Al5C3N (P6_3/mmc), N on the Al site, 4f site at (1/3, 2/3, 0.05), at the chemical potential limit minimizing the defect formation energy / r2SCAN with HSE06 band edges (remark: further charges may be stable) / E_form at the VBM (q = 0) 5.74 eV / E_form at the VBM (q = -1) 7.63 eV / E_form at the VBM (q = -2) 9.10 eV / E_form at the VBM (q = -3) 10.76 eV / E_form at the VBM (q = -4) 12.45 eV
murchisite (Cr5S6) (P-31c), neutral missing Cr atom, Wyckoff 2a, (x, y, z) = (0, 0, 0.25), Cr-rich chemical potentials / r2SCAN / formation energy without structural relaxation 0.54 eV / change in net magnetisation -4.3 μB
Ga2Al2As2O9 (Pbam), Ge replacing As / HSE06 / transition level ε(0/1+) measured from the VBM 1.20 eV / transition level ε(0/1+) measured down from the CBM 3.79 eV / transition level ε(1−/0) measured from the VBM 2.13 eV / transition level ε(1−/0) measured down from the CBM 2.86 eV
PtO2 (P63mc), C on O's site, site 2b at 1/3 2/3 0.39 / r2SCAN+rVV10 with HSE06 band edges (remark: further charges may be stable) / transition level ε(1−/0) measured from the VBM 2.21 eV / transition level ε(1−/0) measured down from the CBM 0.83 eV
rock-salt LaSe(111) (Fm-3m), a half-occupied layer of Se termination above La / r2SCAN+rVV10 / specific surface energy 1.27 J m-2
perovskite LiNiH3(100), LiH termination above NiH2 / r2SCAN / vacuum work function 2.74 eV
zinc-blende InP (F-43m), Cd on In's site next to Se on P's site / HSE06 (remark: shallow levels aren't counted) / stable charge state for all Fermi levels in the gap 0 e
ordered K1.25Na0.75MoO4 (P1), K on the Na site, crystallographic site 1a located at 0.34, 0.67, 0.68 / HSE06 / transition level ε(1+/2+) measured from the VBM 0.50 eV / transition level ε(1+/2+) measured down from the CBM 5.37 eV / transition level ε(0/1+) measured from the VBM 0.67 eV / transition level ε(0/1+) measured down from the CBM 5.21 eV
La2MnVO6(10-1) (P2_1/c), O termination above O and O / r2SCAN+U / Δz of surface O (positive away from the slab center) -0.25 angstrom
MnTa2Se4(100) (C2/m), a half-occupied layer of Mn termination above Se / r2SCAN / Δz of surface Mn (positive away from the slab center) -0.47 angstrom
fluoborite (Mg3(BO3)F3), F on the O site / HSE06 / transition level ε(1−/1+) measured from the VBM 5.28 eV / transition level ε(1−/1+) measured down from the CBM 2.31 eV
Ti5Mn3 (P4/mmm), (101) surface, ending in Mn over Mn and Mn / r2SCAN / vacuum work function 3.82 eV